First-principles data

LDA gives Ag2LaSi2Sr (P-3m1, No. 164) an electronic DOS in a window of about ±0.2 eV centered on the Fermi energy of 0.530 states/eV per atom.
optB88-vdW predicts that L12 NbRu3 (Pm-3m) has an electronic DOS in a window of about ±0.2 eV centered on the Fermi energy of 1.147 states/eV per atom and an average Fermi velocity of 4.715 10⁵ m/s.
r2SCAN gives Al3Ba2Si (P-6m2, No. 187) an electronic DOS in a window of about ±0.2 eV centered on the Fermi energy of 0.592 states/eV per atom, a Drude plasma energy ħω_p averaged over directions of 3.029 eV, an ab-plane unscreened plasma frequency of 3.631 eV, a c-axis unscreened plasma energy of 1.074 eV, an orientation-averaged ρλ product of 24.14 10⁻¹⁶ Ω m² and an in-plane ρλ product of 16.97 10⁻¹⁶ Ω m².
OFR2 gives GaScZn2 (P4/mmm, No. 123) an electronic DOS in a window of about ±0.2 eV centered on the Fermi energy of 0.544 states/eV per atom and an average Fermi velocity of 6.022 10⁵ m/s.
PBEsol gives AuCd-type IrMo an electronic DOS in a window of about ±0.2 eV centered on the Fermi energy of 0.674 states/eV per atom and an average Fermi velocity of 5.725 10⁵ m/s.
vdW-DF3-opt2 predicts that Nb3Se2Ta (P4mm, No. 99) ((001) in-plane biaxial strain of -1.5%) has an electronic DOS in a window of about ±0.2 eV centered on the Fermi energy of 0.720 states/eV per atom, a strain energy of 9.526 meV/atom and an average in-plane stress (tensile positive) of -4.907 GPa.
LDA gives Nb3Ta4 (I4/mmm, No. 139) an electronic DOS in a window of about ±0.2 eV centered on the Fermi energy of 1.397 states/eV per atom.
LDA gives La2MnCoSi6 (Amm2) (-1.5% biaxial strain in the (001) plane) an electronic DOS in a window of about ±0.2 eV centered on the Fermi energy of 0.433 states/eV per atom.
HSE06 gives C2N3Ta2V3 (P-6m2, No. 187) an electronic DOS in a window of about ±0.2 eV centered on the Fermi energy of 0.371 states/eV per atom.
HSE06 predicts that MoTa2W3 (Cmm2, No. 35) has an electronic DOS in a window of about ±0.2 eV centered on the Fermi energy of 0.458 states/eV per atom.
r2SCAN predicts that AsNi5Si (P4/mmm, No. 123) (+0.5% strain applied along the [001] axis) has an electronic DOS in a window of about ±0.2 eV centered on the Fermi energy of 0.542 states/eV per atom, a strain energy of 0.059 meV/atom and a σ (uniaxial, tension positive) of 0.426 GPa.
AM05 predicts that AgIn (Cmcm, No. 63) has an electronic DOS in a window of about ±0.2 eV centered on the Fermi energy of 0.327 states/eV per atom.